First-principles data

In2BiP [I-42d]; r²SCAN+rVV10; cutoff MFP giving half of the total lattice thermal conductivity at 300 K by the BTE with the r2SCAN meta-GGA 145.0 nm; four-phonon scattering fraction for heat-carrying modes at 300 K from the Boltzmann transport equation with r2SCAN 22.0 %
Mg$_5$VO$_6$ [C2/m]; r²SCAN; cutoff MFP giving half of the total lattice thermal conductivity at 300 K by the BTE with the r2SCAN meta-GGA 62.4 nm; four-phonon scattering fraction for heat-carrying modes at 300 K from the Boltzmann transport equation with r2SCAN 6.2 %
Bi4Te3S3 [R3m]; r²SCAN+rVV10; cutoff MFP giving half of the total lattice thermal conductivity at 300 K by the BTE with the r2SCAN meta-GGA 41.5 nm; isotopically pure average lattice thermal conductivity at 300 K (r2SCAN, BTE) 1.63 W m⁻¹ K⁻¹; four-phonon scattering fraction for heat-carrying modes at 300 K from the Boltzmann transport equation with r2SCAN 9.4 %
Al$_6$C$_3$N$_2$ [R$\bar{3}$m]; r²SCAN; cutoff MFP giving half of the total lattice thermal conductivity at 300 K by the BTE with the r2SCAN meta-GGA 47.5 nm; four-phonon scattering fraction for heat-carrying modes at 300 K from the Boltzmann transport equation with r2SCAN 3.3 %; r2SCAN gain in phonon thermal conductivity at 300 K with all elements monoisotopic 0.11 %
CuGeAsSe [R3m]; r²SCAN; cutoff MFP giving half of the total lattice thermal conductivity at 300 K by the BTE with the r2SCAN meta-GGA 126.4 nm; four-phonon scattering fraction for heat-carrying modes at 300 K from the Boltzmann transport equation with r2SCAN 12.9 %
Ca$_2$Sc$_2$Sn$_2$O [I4/mmm]; r²SCAN; cutoff MFP giving half of the total lattice thermal conductivity at 300 K by the BTE with the r2SCAN meta-GGA 30.2 nm; four-phonon scattering fraction for heat-carrying modes at 300 K from the Boltzmann transport equation with r2SCAN 13.3 %
GdS2 [P21/c]; r²SCAN; cutoff MFP giving half of the total lattice thermal conductivity at 300 K by the BTE with the r2SCAN meta-GGA 20.5 nm; four-phonon scattering fraction for heat-carrying modes at 300 K from the Boltzmann transport equation with r2SCAN 5.0 %
SrFeTeO$_6$ [C2]; r²SCAN; cutoff MFP giving half of the total lattice thermal conductivity at 300 K by the BTE with the r2SCAN meta-GGA 23.3 nm; four-phonon scattering fraction for heat-carrying modes at 300 K from the Boltzmann transport equation with r2SCAN 5.0 %